First-principles data

1. Ta(CH3O)4N adsorbate on an ε-TaN(10-11) slab with N termination: rev-vdW-DF2 shortest bond from adsorbate Ta to surface N 2.14 Å, shortest bond from adsorbate Ta to surface Ta 2.99 Å, shortest bond from adsorbate O to surface Ta 2.06 Å, shortest bond from adsorbate N to surface Ta 2.01 Å, longest Ta-O bond length within the adsorbate 2.44 Å, longest C-O bond length within the adsorbate 1.44 Å